Simulation summary

We ran optB88-vdW//r2SCAN+rVV10 on the reaction [C2H3O2]* + MoO2Cl2 → Cl* + [C2H3O2]MoO2Cl* at a full inhibitor layer of acetic acid (bound by AcOH → C2H3O2* + ½ H2; 6.8 per nm²) on bare Co(0001) (1.47 nm² cell) (remark: not checked against measurements) and found that its reaction energy (from the separated reactants to the adsorbed products) is -0.30 eV. When the decomposition of surface-bound CCHCCH2O to surface-bound CCHCCHO and hydrogen adatom on Ru(10-11) is calculated with r2SCAN+rVV10//rev-vdW-DF2 (remark: not checked against measurements), the reaction energy (each species adsorbed separately) is -0.41 eV. When the decomposition of surface-bound NH2N to surface-bound NH2 and nitrogen adatom on Mo(110) is calculated with optB88-vdW//rev-vdW-DF2 (remark: not checked against measurements), the reaction energy (each species adsorbed separately) is -1.92 eV. When the reaction SiH3Cl → SiH3* + Cl* (opening one of the surface's Si-O bonds) on SiO2 (amorphous, dried, strained exposed Si, 1.4 free OH/nm²) (1.45 nm² supercell) is calculated with optB88-vdW//r2SCAN+rVV10 (remark: not checked against measurements; one patch of a glass that a learned potential made; the slab has a lower form), the reaction energy (from the separated reactants to the adsorbed products) is -1.41 eV. We ran r2SCAN+rVV10 on the reaction N-H* + butanal → N-(butanal·H)* on AlN(0001), with NH2 on three in four of the top Al atoms and NH3 on the rest (1.00 nm² cell) (remark: not checked against measurements; the polar slab has an unscreened field) and found that its reaction energy (from the separated reactants to the adsorbed products) is -0.04 eV. When the splitting of adsorbed SiH2I2 into adsorbed SiHI2 and one hydrogen adatom on the silicon-terminated (10-11) plane of hexagonal MoSi2 is calculated with rev-vdW-DF2 (remark: not checked against measurements; the surface itself rearranges; an adsorbate has partly split), the reaction energy (each species adsorbed separately) is -1.22 eV. We ran optB88-vdW//r2SCAN+rVV10 on the reaction [C2H5O]* + MoO2Cl2 → Cl* + [C2H5O]MoO2Cl at a full inhibitor layer of ethanol (bound by EtOH + OH* → C2H5O* + H2O; 5.9 per nm²) on amorphous HfO2 with 6.7 OH per nm² (1.19 nm² cell) (remark: not checked against measurements; one patch of a glass that a learned potential made) and found that its reaction energy (from the separated reactants to the separated products) is -0.21 eV. We ran r2SCAN+rVV10 on the reaction [C4H10O3P]H* + Hf(NMe2)4 → [C4H10O3P]Hf(NMe2)3* + HNMe2 (Hf(NMe2)4 = tetrakis(dimethylamido)hafnium) at a full inhibitor layer of butylphosphonic acid (bound by BuPO3H2 + OH* → PC4H10O3* + H2O; 4.5 per nm²) on hydroxylated monoclinic ZrO2(-111) facet bearing 4.5 bridging OH groups per square nanometer (1.33 nm² supercell) (remark: not checked against measurements; a product has no bond to the surface, and might desorb; other bonds change too; the reference layer relaxed to a lower form) and found that its reaction energy (from the separated reactants to the adsorbed products) is -1.70 eV. We ran rev-vdW-DF2//r2SCAN+rVV10 on the reaction BH2* → BH* + H* (decomposition of an adsorbed fragment; the group's H moves to a surface Si atom that is three or more bonds from its site, and its B atom bonds to a surface Si atom that is two bonds from its site) at the two atoms of one dimer (Si-BH2 and Si-H) on otherwise clean Si(001)-2×1, with one Ge atom in the nearest like top site that isn't bonded to the site (2.36 nm² cell) (remark: not checked against measurements; a bare dimer is flat rather than buckled in some state; the surface rearranged as it relaxed) and found that its reaction energy is -0.26 eV and its reaction energy (to the product, at the best site found) is -0.64 eV. We ran optB88-vdW//r2SCAN+rVV10 on the reaction HfCl4 → HfCl3* + Cl* at a full inhibitor layer of pyridine (bound by pyridine → C5H4N* + H*; 3.8 per nm²), less one molecule per cell, on bare (001) face of TiSi2 in the C54 structure (Strukturbericht notation) (1.57 nm² supercell) (remark: not checked against measurements; the slab has a lower form) and found that its reaction energy (from the separated reactants to the adsorbed products) is -0.46 eV. We ran rev-vdW-DF2//r2SCAN+rVV10 on the etch step *PtF3 + *F → PtF4(g) (the Pt is an adatom, and takes F from the terrace) on Pt(111) + 3.7 F nm⁻² (terrace) (1.07 nm² surface cell) (remark: not checked against measurements) and found that its reaction energy (to the adsorbed products, before desorption) is 0.03 eV and its reaction energy (to the adsorbed product in its lowest form found) is -0.21 eV. We ran HSE06-D3(BJ)//r2SCAN+rVV10 with a ωB97M-V cluster correction on the reaction Sn (second layer) + Si (top layer) → Sn (top layer) + Si (second layer) (direct exchange between the top two layers; the two bonded atoms swap places directly, with no adatom or vacancy to help) on H-passivated Si(001)-(2×1) (2.36 nm² surface cell) (remark: not checked against measurements) and found that its reaction energy is 0.10 eV. We ran ωB97M-V//r2SCAN+rVV10 on the reaction O-H* + MoO2Cl2 → O-MoO2Cl* + HCl at a full inhibitor layer of acetylacetone (enol) (bound by Hacac + OH* → C5H7O2* + H2O; 2.0 per nm²), less one molecule per cell, on amorphous TiO2 with 4.1 OH per nm² (1.46 nm² cell) (remark: not checked against measurements; one patch of a glass that a learned potential made) and found that its reaction energy (from the separated reactants to the separated products) is -0.45 eV. When the Langmuir–Hinshelwood step cyclo[C(CH2CH3)(O)CHCHCHCH](a) + O(a) → cyclo[C(CH2CH3)(O)CHCCHCH](a) + OH(a) over Rh(211) is calculated with r2SCAN+rVV10//rev-vdW-DF2 (remark: not checked against measurements; the slab's lower magnetic state isn't used), the reaction energy (each species adsorbed separately) is -0.08 eV. When the dissociation of adsorbed MoOCl3 into adsorbed MoCl3 and O on Mo/N-terminated β-Mo2N(001) is calculated with optB88-vdW//rev-vdW-DF2 (remark: this method puts whole depositions too far uphill), the reaction energy (each species adsorbed separately) is 0.91 eV. When the reaction Si-OH + HF → Si-F + H2O of one molecule with one Si-OH bond in amorphous SiO2 with one OH group to six Si (modelled as Si36O75H6) (at one 1.61 Å bond picked as typical, with the attacked Si bonded to 4 O, and the leaving O to 1 H and 1 Si at an angle of 127° to the bond) is calculated with r2SCAN on r2SCAN+rVV10 geometries (remark: the same calculation in r2SCAN+rVV10 missed its lab check on reaction energies; the glass is a bond-switching model), the reaction energy (from the free gas and the empty glass, with the by-product removed to the gas, negative if favourable) is -0.33 eV. When the reaction of adsorbed IrF6 with adsorbed SiCl3 to give adsorbed IrF5 and SiCl3F on silicon-terminated IrSi(011) (lattice constants b < a < c) is calculated with RPBE//rev-vdW-DF2 (remark: this method puts whole depositions too far uphill), the reaction energy (each species adsorbed separately) is -1.12 eV. We ran r2SCAN+rVV10//rev-vdW-DF2 on NCHCHN* → CHCHN* + N* on Al/Ni-terminated NiAl(110) (remark: not checked against measurements) and found that its reaction energy (each species adsorbed separately) is 0.30 eV. When the loss of Br from Al(CH3CH(CH2)CH3)Br* forming Al(CH3CH(CH2)CH3)* and Br* over Al3Ti(110) (Al-terminated) is calculated with r2SCAN+rVV10//rev-vdW-DF2 (remark: this method puts whole depositions too far uphill), the reaction energy (each species adsorbed separately) is 0.19 eV. We ran optB88-vdW//rev-vdW-DF2 on the decomposition of surface-bound CH3C(CH3)OH to surface-bound CH3C(CH3)O and hydrogen adatom on Ni(111) (remark: not checked against measurements) and found that its reaction energy (each species adsorbed separately) is -0.51 eV. When the reaction O-H* + HfI4 → O-HfI3* + HI (first ligand exchange) on hydroxyl-terminated α-Al2O3(0001), 15.3 bridging OH per nm² (1.37 nm² surface cell) is calculated with r2SCAN+rVV10 (remark: not checked against measurements), the reaction energy (from the separated reactants to the separated products) is -1.51 eV, the reaction energy (from the separated reactants to the separated products, at the best site found) is -2.09 eV, the reaction energy (from the separated reactants to the adsorbed products, before desorption) is -1.93 eV and the desorption energy of the gaseous product is 0.42 eV. When the reaction cyclo[CCH2CH2CHCCH2CH2CH]* → cyclo[CCH2CH2CHCCHCH2CH]* + H* on Ir(111) is calculated with RPBE//rev-vdW-DF2 (remark: not checked against measurements), the reaction energy (each species adsorbed separately) is -0.30 eV. We ran rev-vdW-DF2 on the decomposition of surface-bound SiH2F2 to surface-bound SiHF2 and hydrogen adatom on W(110) (remark: not checked against measurements) and found that its reaction energy (each species adsorbed separately) is -0.17 eV. When the reaction Mo(NtBu)2(NMe2)2 → Mo(NtBu)2(NMe2)* + NMe2* (Mo(NtBu)2(NMe2)2 = bis(tert-butylimido)bis(dimethylamido)molybdenum) at a full inhibitor layer of 3-hexyne (bound by hexyne → C6H9* + ½ H2; 2.8 per nm²), less one molecule per cell, on bare TiN(100) (1.78 nm² cell) is calculated with rev-vdW-DF2//r2SCAN+rVV10 (remark: not checked against measurements; a product has no bond to the surface, and might desorb), the reaction energy (from the separated reactants to the adsorbed products) is 0.01 eV.